DFT results

## ZnAlAsTe (R3m)
r²SCAN results
modulus of rigidity (G): 34 GPa
modulus of elasticity in tension: 86 GPa

## ZnWO3 (Fddd)
r2SCAN+U results
modulus of rigidity (G): 63 GPa
modulus of elasticity in tension: 170 GPa

## Sm2MoMn3Ge4 (Pm)
r²SCAN results
modulus of rigidity (G): 39 GPa
modulus of elasticity in tension: 102 GPa

## TiW6Fe (R-3m)
r²SCAN results
modulus of rigidity (G): 117 GPa
modulus of elasticity in tension: 307 GPa

## Mn3Ga (Pm-3m)
r²SCAN results
modulus of rigidity (G): 49 GPa
modulus of elasticity in tension: 121 GPa

## BaU2O6 (P4/mmm)
r2SCAN+U results
modulus of rigidity (G): 55 GPa
modulus of elasticity in tension: 147 GPa

## Mn11Pd21 (P4/mmm)
r²SCAN results
modulus of rigidity (G): 60 GPa
modulus of elasticity in tension: 158 GPa

## Zr4C3N (R-3m)
r²SCAN results
modulus of rigidity (G): 181 GPa
modulus of elasticity in tension: 432 GPa

## Mo2OBr2 (C2/m)
r2SCAN+U+rVV10 results
modulus of rigidity (G): 24 GPa
modulus of elasticity in tension: 57 GPa

## Mo3Fe2 (P4/m)
r²SCAN results
modulus of rigidity (G): 68 GPa
modulus of elasticity in tension: 184 GPa

## Cu2NiF8 (P2/c)
r2SCAN+U results
modulus of rigidity (G): 50 GPa
modulus of elasticity in tension: 125 GPa

## AlB2-type manganese diboride (P6/mmm)
r²SCAN results
modulus of rigidity (G): 166 GPa
modulus of elasticity in tension: 388 GPa

## MnNiRhAl2 (I4mm)
r²SCAN results
modulus of rigidity (G): 73 GPa
modulus of elasticity in tension: 189 GPa

## Ni2Fe3AlO8 (Imma)
r²SCAN results
modulus of rigidity (G): 78 GPa
modulus of elasticity in tension: 208 GPa

## ZrNH (Pnma)
r²SCAN results
modulus of rigidity (G): 150 GPa
modulus of elasticity in tension: 367 GPa

## CaMnFe4O8 (R3m)
r2SCAN+U results
modulus of rigidity (G): 46 GPa
modulus of elasticity in tension: 126 GPa